At the r²SCAN level, F6 In1 K2 Na1 (Fm-3m) shows a theoretical density of 3.52 g/cm^3, a formation energy ΔEcp relative to the most competing phases of 10 meV/atom and an energy of cohesion of 4.04 eV/atom.
According to r²SCAN, trisodium phosphate (Fm-3m) has a theoretical density of 2.29 g/cm^3, a formation energy ΔEcp relative to the most competing phases of 166 meV/atom and an energy of cohesion of 4.45 eV/atom. In the lab, Na3PO4 (P-421c) shows a cohesive energy of 3550.7 kJ/mol (enthalpy of atomisation at 298.15 K).
According to r²SCAN, ThFe2Co3 (Cmmm) has a theoretical density of 9.76 g/cm^3, a formation energy ΔEcp relative to the most competing phases of 150 meV/atom, an energy of cohesion of 4.96 eV/atom and an electronic density of states at the Fermi level N(EF) of 0.71 per eV per atom.
According to GGA-PBE, Ga1 Mg2 (P-62m) has a theoretical density of 3.23 g/cm^3, a formation energy ΔEcp relative to the most competing phases of -3 meV/atom, an energy of cohesion of 2.01 eV/atom and an electronic density of states at the Fermi level N(EF) of 0.37 per eV per atom. Experimentally, Ga1 Mg2 (P-62c) has a density of 3.25 g/cm³ (single crystal, X-ray density).
According to r²SCAN+rVV10, LiSnSe2 (P-3m1) has a theoretical density of 5.32 g/cm^3, a formation energy ΔEcp relative to the most competing phases of 69 meV/atom, an energy of cohesion of 3.38 eV/atom and an electronic density of states at the Fermi level N(EF) of 0.39 per eV per atom.
At the r²SCAN level, Al1 Cu2 Ti1 (I4/mmm) shows a theoretical density of 6.25 g/cm^3, a formation energy ΔEcp relative to the most competing phases of 40 meV/atom, an energy of cohesion of 4.31 eV/atom and an electronic density of states at the Fermi level N(EF) of 0.44 per eV per atom.
At the GGA-PBE level, Ga1 Ir2 Ta1 (P63/mmc) shows a theoretical density of 16.31 g/cm^3, a formation energy ΔEcp relative to the most competing phases of 59 meV/atom, an energy of cohesion of 6.86 eV/atom and an electronic density of states at the Fermi level N(EF) of 0.56 per eV per atom.
At the r²SCAN+rVV10 level, Tl2Ba2Se3 (R-3m) shows a theoretical density of 6.22 g/cm^3 and an energy of cohesion of 4.00 eV/atom.
At the r²SCAN level, Co1 O6 Os1 Sb1 (P42nm) shows a theoretical density of 7.92 g/cm^3, a formation energy ΔEcp relative to the most competing phases of 35 meV/atom, an energy of cohesion of 4.92 eV/atom and an electronic density of states at the Fermi level N(EF) of 0.53 per eV per atom.
According to r²SCAN+U+rVV10, Cl1 Fe1 O3 Sr2 (P4/nmm) has a theoretical density of 4.78 g/cm^3 and a formation energy ΔEcp relative to the most competing phases of -27 meV/atom.
According to r²SCAN+rVV10, titanium nitride fluoride (Pmmn) has a theoretical density of 3.94 g/cm^3, a formation energy ΔEcp relative to the most competing phases of 58 meV/atom and an energy of cohesion of 6.05 eV/atom.
According to r²SCAN+rVV10, Au1 Br1 Hg3 O2 (Cc) has a theoretical density of 9.63 g/cm^3, a formation energy ΔEcp relative to the most competing phases of 177 meV/atom and an energy of cohesion of 2.11 eV/atom.
According to r²SCAN+rVV10, Li2RuCuAs2 (P4/nmm) has a theoretical density of 5.76 g/cm^3, a formation energy ΔEcp relative to the most competing phases of 39 meV/atom, an energy of cohesion of 3.85 eV/atom and an electronic density of states at the Fermi level N(EF) of 0.32 per eV per atom.
At the r²SCAN level, Cd1 Hg2 S3 (C2) shows a theoretical density of 6.91 g/cm^3 and an energy of cohesion of 2.21 eV/atom.
At the r²SCAN level, Al1 Ca3 (P63/mmc) shows a theoretical density of 1.92 g/cm^3, a formation energy ΔEcp relative to the most competing phases of 72 meV/atom, an energy of cohesion of 2.56 eV/atom and an electronic density of states at the Fermi level N(EF) of 0.99 per eV per atom. Experiment gives Al1 Ca3 (amorphous) a density of 1.8 g/cm³.
According to GGA-PBE, B1 C3 Sc1 (Pmc21) has a theoretical density of 3.42 g/cm^3, an energy of cohesion of 7.04 eV/atom and an electronic density of states at the Fermi level N(EF) of 0.16 per eV per atom.